Computed values

Task: estimate the r2SCAN result for Ag5F2 (C2/m) (remark: elastically unstable).
Answer: elastic constant C11 110 GPa, elastic constant C12 48.2 GPa, elastic constant C13 71.8 GPa, elastic constant C22 116 GPa, elastic constant C23 88.7 GPa and elastic constant C33 182 GPa

Q: What does r2SCAN give for DyNi3Al9 (R32)?
A: The Im ε_inter at ħω = 3 eV is 24 and the Im ε_inter at ħω = 5 eV is 8.5.

Q: What does r2SCAN+rVV10 shifted to the HSE06 gap give for C₁₀H₁₈CoN₂O₈ (P2₁/c, No. 14)?
A: The long-wavelength refractive index is 1.60, the optical dielectric constant is 2.57, the n(589 nm) is 1.62, the long-wavelength Δn is 0.150, the birefringence Δn at 589 nm is 0.161 and the reciprocal dispersive power is 41.

Task: estimate the r2SCAN result for Sc₂Ir₃Al (Cmmm, No. 65).
Answer: resistivity–mean free path product along the worst axis 102 ×10⁻¹⁶ Ω m²

Q: What does r2SCAN+rVV10 give for RbSnGeCl₅ (C2/c, No. 15)?
A: The Rb 4p orbital occupancy per atom is 6.0, the centroid of the occupied Rb 4p PDOS (E_VBM = 0) is -10.02 eV, the Sn 5s orbital occupancy per atom is 1.9, the centroid of the occupied Sn 5s PDOS (E_VBM = 0) is -4.96 eV, the Sn 5p orbital occupancy per atom is 1.3 and the Ge 4s orbital occupancy per atom is 1.9.

Task: estimate the r2SCAN result for YbF₂ (P4₂/mnm, No. 136).
Answer: L* (CIELAB colour) 36, a* -12, CIELAB yellow-blue coordinate b* 0.00 and C* (CIELAB color) 12

Task: estimate the r2SCAN+rVV10 result for CsBePuSe₃ (P2₁/m, No. 11).
Answer: electron density-of-states effective mass 14 m₀, effective density of states at the conduction band edge at 300 K 1.3e+21 cm^-3, ΔE to next CB (same spin) 0.00 eV, energy separation to the opposite-spin conduction band minimum 1.08 eV, effective mass (holes) 3.9 m₀ and density of states effective mass of holes 4.7 m₀

Q: What does r2SCAN+rVV10 give for C₁₅H₂₆O₃S (P1, No. 1)?
A: The me* is 4.00 m₀.

Q: What does r2SCAN+rVV10 give for RbK₄AuP₂ (P6₃/mmc, No. 194)?
A: The me* is 0.31 m₀.

Task: estimate the r2SCAN result for Bi₆CdO₄(PO₄)₄ (P1̄, No. 2).
Answer: mean Bader atomic volume of bismuth 18.2 Å³, mean Bader atomic volume of cadmium 14.3 Å³, mean Bader atomic volume of phosphorus 2.8 Å³ and mean Bader atomic volume of oxygen 14.1 Å³

Task: estimate the r2SCAN result for Pt₂CoAl (I4/mmm, No. 139).
Answer: magnetization M 0.54 Bohr magnetons per atom

Task: estimate the r2SCAN + spin-orbit coupling result for C₁₀H₁₈CdO₉ (C2/c, No. 15).
Answer: energy separation of the spin-split valence bands 0.00 meV, valence-band spin-splitting coefficient α 0.00 eV Å, SOC-induced conduction-band spin splitting 0.00 meV and conduction-band spin-splitting coefficient α 0.00 eV Å

Task: estimate the r2SCAN result for Cs₂RbIrO₄ (I4̄m2, No. 119).
Answer: Ir–O nearest-neighbor distance 1.85 Å, Cs–O nearest-neighbor distance 2.94 Å and Rb–O nearest-neighbor distance 3.11 Å

Q: What does r2SCAN give for MnGa₂AlS₆ (C2/c, No. 15)?
A: The maximum sphere-projected spin moment is 3.67 μ_B.

Task: estimate the r2SCAN result for Pd₃PtBi₂ (Immm, No. 71).
Answer: Fermi-level DOS projected onto Pd 4d orbitals (per eV per Pd atom) 0.44, Fermi-level DOS projected onto Pt 5d orbitals (per eV per Pt atom) 0.66, Fermi-level DOS projected onto Bi 6s orbitals (per eV per Bi atom) 0.062 and Fermi-level DOS projected onto Bi 6p orbitals (per eV per Bi atom) 0.52

Task: estimate the r2SCAN result for Mg₂TaNbN₄ (P2/m, No. 10).
Answer: reflectance at 450 nm 30 %, reflectance at 550 nm 13 %, reflectance at 633 nm 35 % and reflectance at 650 nm 44 %

Q: What does r2SCAN give for Y₂OBr₃ (C2/m, No. 12)?
A: The r2SCAN Eg w/o SOC is 1.12 eV.

Task: estimate the r2SCAN result for AlSnO(BO3) (Pnma).
Answer: modulus of rigidity 67.7 GPa, elastic modulus 165 GPa, Poisson ratio (ν) 0.22, density 4.60 g cm⁻³, inverse volume compressibility 95.0 GPa and universal anisotropic index 1.4

Q: What does r2SCAN give for Zr2NiRh (P21/m)?
A: The mean Bader atomic volume of zirconium is 14.3 Å³, the mean Bader atomic volume of nickel is 18.0 Å³ and the mean Bader atomic volume of rhodium is 22.9 Å³.

Q: What does r2SCAN give for Sc₄GaPSe₂ (P2/m, No. 10)?
A: The Sc–P nearest-neighbor distance is 2.64 Å, the Sc–Ga nearest-neighbor distance is 2.67 Å and the Sc–Se nearest-neighbor distance is 2.74 Å.

Task: estimate the r2SCAN result for V₄Mn₃Ga (Pmmm, No. 47).
Answer: ratio of absorption cross-section to particle volume for a small sphere suspended in water at wavelengths of 400 to 700 nm 11 μm²/μm³ and ratio of absorption cross-section to particle volume for a small sphere suspended in water at wavelengths of 700 to 1350 nm 6.1 μm²/μm³

Task: estimate the r2SCAN result for Fe₂CoSn (F4̄3m, No. 216).
Answer: Re εr at 633 nm wavelength -5.5 and imaginary part of the dielectric constant at a wavelength of 633 nm 23

Q: What does r2SCAN+rVV10 give for Fr₂AgCmCl₆ (Fm3̄m, No. 225)?
A: The avg. Bader charge (Fr) is 0.89 e, the avg. Bader charge (Ag) is 0.65 e, the mean net Bader charge per curium atom is 2.01 e and the avg. Bader charge (Cl) is -0.74 e.

Task: estimate the r2SCAN result for Tb4Ni11In20 (C2/m).
Answer: Tb 5d orbital occupancy per atom 2.3, barycentre of the filled part of the Tb 5d band referenced to the Fermi energy -2.41 eV, Ni 3d orbital occupancy per atom 8.9, barycentre of the filled part of the Ni 3d band referenced to the Fermi energy -1.65 eV, In 5s orbital occupancy per atom 1.1 and barycentre of the filled part of the In 5s band referenced to the Fermi energy -5.93 eV

Measurements on Cu(NH3)2Cl2 (phase not stated) find a formation enthalpy of -491 kJ/mol (single crystal).
Task: estimate the r2SCAN+U+rVV10 result for Cu(NH₃)₂Cl₂ (Cmcm, No. 63).
Answer: formation energy per atom -0.59 eV atom⁻¹

Q: What does r2SCAN+rVV10 give for NaZr3Te6 (P-3m1)?
A: The Zr–Te nearest-neighbor distance is 2.89 Å and the Na–Te nearest-neighbor distance is 3.15 Å.

Q: What does HSE06 give for Ag3(PO4)2 (P1)?
A: The calculated band gap is 1.41 eV.

Q: What does r2SCAN give for Y₄Ag₂GaAl (R3̄m, No. 166)?
A: The Drude plasma frequency is 2.85 eV, the square root of the mean-square Fermi velocity is 3.48 ×10⁵ m/s, the figure of merit ρ0λ is 22.2 ×10⁻¹⁶ Ω m², the lowest plasma frequency ωp is 2.84 eV, the largest principal value of ωp is 2.87 eV and the ρλ product along the best axis is 22.1 ×10⁻¹⁶ Ω m².

Q: What does r2SCAN give for NaH3Se2O6 (P21/c)?
A: The hole effective mass at 28° from the a* axis is 3.2 m₀, the effective mass of holes in a direction inclined at 10° to [101̄] is 9.3 m₀ and the b-axis hole effective mass is 10 m₀.

Q: What does r2SCAN give for Na₂ScCrS₄ (P2/m, No. 10)?
A: The Néel temperature is 27 K, the magnetic transition temperature (MFA) is 86 K, the paramagnetic Curie temperature θp is 52 K, the magnon bandwidth is 30 meV and the maximum magnon propagation speed is 3.0 km s⁻¹.

Task: estimate the r2SCAN+rVV10 result for CaLa₄Y₃Se₈ (R3̄m, No. 166).
Answer: density of states at the Fermi level 0.55 per eV per atom

Q: What does r2SCAN give for Li₂CeP₂ (P3̄m1, No. 164)?
A: The electron density-of-states effective mass is 21 m₀, the effective density of states at the conduction band edge at 300 K is 2.4e+21 cm^-3, the energy difference between the first and second conduction bands is 0.05 eV, the effective mass (holes) is 1.6 m₀, the density of states effective mass of holes is 6.7 m₀ and the 300 K effective density of valence-band states NV is 4.4e+20 cm^-3.